DFT results

amorphous In-Ga-Zn oxide (In:Ga:Zn = 1:4:1), Ga atom (bonded to 4 O; 3.80 Å from the defect) at interstitial H (charge -1; as H on metal; nearest metals Ga at 1.7 Å, Zn at 1.9 Å, Ga at 2.5 Å, Ga at 2.6 Å and Ga at 3.2 Å) | r²SCAN (remark: not checked against measurements; a learned potential made the glass; usually not the lowest form at this charge; without the cell's charged background, about 0.2 eV higher per unit of positive charge; with the core hole its sign may differ) | initial-state Ga 1s core-level binding energy shift relative to the Ga average in the defect-free film -0.14 eV | ΔEB(Ga 1s, initial state) with respect to the same site in the defect-free cell -0.03 eV
amorphous Ga2O3, Ga atom (bonded to 6 O; 3.18 Å from the defect) at an O vacancy holding one H (charge -1; as H on metal; the missing O was bonded to 3 Ga; nearest metals Ga at 1.7 Å, Ga at 1.7 Å, Ga at 2.0 Å, Ga at 3.3 Å and Ga at 3.3 Å) | r²SCAN (remark: not checked against measurements; a learned potential made the glass; metals trap two of the electrons; without the cell's charged background, about 0.2 eV higher per unit of positive charge; with the core hole its sign may differ) | initial-state Ga 1s core-level binding energy shift relative to the Ga average in the defect-free film -0.62 eV | ΔEB(Ga 1s, initial state) with respect to the same site in the defect-free cell -0.01 eV
amorphous gallium zinc oxide with an atomic Ga:Zn ratio of 5:1, Ga atom (bonded to 4 O; 3.80 Å from the defect) at an O vacancy holding one H (charge +1; as H on metal; the missing O was bonded to 3 Ga; nearest metals Ga at 1.6 Å, Ga at 1.9 Å, Ga at 3.0 Å, Ga at 3.2 Å and Ga at 3.6 Å) | r²SCAN (remark: not checked against measurements; a learned potential made the glass; includes a lasting rearrangement of the glass; without the cell's charged background, about 0.2 eV higher per unit of positive charge; with the core hole its sign may differ) | initial-state Ga 1s core-level binding energy shift relative to the Ga average in the defect-free film -0.12 eV | ΔEB(Ga 1s, initial state) with respect to the same site in the defect-free cell -0.47 eV
amorphous gallium zinc oxide with an atomic Ga:Zn ratio of 1:1, Ga atom (bonded to 4 O; 2.07 Å from the defect) at an O vacancy holding one H (charge +1; as H on metal; the missing O was bonded to 2 Ga and 1 Zn; nearest metals Ga at 1.5 Å, Ga at 2.1 Å, Zn at 2.3 Å, Ga at 3.3 Å and Ga at 3.4 Å) | r²SCAN (remark: not checked against measurements; a learned potential made the glass; without the cell's charged background, about 0.2 eV higher per unit of positive charge; with the core hole its sign may differ) | initial-state Ga 1s core-level binding energy shift relative to the Ga average in the defect-free film 0.33 eV | ΔEB(Ga 1s, initial state) with respect to the same site in the defect-free cell 0.25 eV
a-InGaZnO4 (low density, 5.24 g/cc), Ga atom (bonded to 4 O; 2.83 Å from the defect) at an O vacancy (charge +2; the missing O was bonded to 1 In, 1 Ga and 1 Zn; nearest metals Ga at 2.4 Å, In at 2.5 Å, Zn at 2.6 Å, Ga at 2.8 Å and Zn at 3.3 Å) | r²SCAN (remark: not checked against measurements; a learned potential made the glass; without the cell's charged background, about 0.2 eV higher per unit of positive charge; with the core hole its sign may differ) | initial-state Ga 1s core-level binding energy shift relative to the Ga average in the defect-free film 0.54 eV | ΔEB(Ga 1s, initial state) with respect to the same site in the defect-free cell 0.16 eV
amorphous In-Ga-Zn oxide (In:Ga:Zn = 1:3:6), Ga atom (with a share of the trapped electrons; neighbours O at 1.88, 1.90 and 1.94 Å; nearest metal Zn at 2.53 Å; 1.61 Å from the defect) at an O vacancy (charge 0; the missing O was bonded to 1 Ga and 3 Zn; nearest metals Ga at 1.6 Å, Zn at 1.6 Å, Zn at 2.1 Å, Zn at 2.4 Å and Ga at 3.4 Å) | r²SCAN (remark: not checked against measurements; a learned potential made the glass; with the core hole its sign may differ) | initial-state Ga 1s core-level binding energy shift relative to the Ga average in the defect-free film 0.03 eV | ΔEB(Ga 1s, initial state) with respect to the same site in the defect-free cell -0.06 eV
amorphous oxide with a metal composition of In:Ga:Zn = 2:3:1, Ga atom (bonded to 5 O; 2.99 Å from the defect) at interstitial H (charge -1; as a hydroxyl; nearest metals Ga at 2.4 Å, Zn at 2.6 Å, In at 2.8 Å, Ga at 3.0 Å and Ga at 3.1 Å) | r²SCAN (remark: not checked against measurements; a learned potential made the glass; metals trap two of the electrons, and in HSE06 such forms are almost never as stable as charge +1; includes a lasting rearrangement of the glass; without the cell's charged background, about 0.2 eV higher per unit of positive charge; with the core hole its sign may differ) | initial-state Ga 1s core-level binding energy shift relative to the Ga average in the defect-free film -0.07 eV | ΔEB(Ga 1s, initial state) with respect to the same site in the defect-free cell 0.00 eV
amorphous In-Ga-Zn oxide (In:Ga:Zn = 1:2:1), Ga atom (with a share of the trapped electrons; neighbours O at 1.87, 1.88 and 1.91 Å; nearest metal Ga at 2.70 Å; 1.58 Å from the defect) at an O vacancy (charge 0; the missing O was bonded to 1 In and 2 Ga; nearest metals Ga at 1.5 Å, Ga at 1.6 Å, In at 2.3 Å, Zn at 2.9 Å and Zn at 2.9 Å) | r²SCAN (remark: not checked against measurements; a learned potential made the glass; with the core hole its sign may differ) | initial-state Ga 1s core-level binding energy shift relative to the Ga average in the defect-free film -0.13 eV | ΔEB(Ga 1s, initial state) with respect to the same site in the defect-free cell 0.19 eV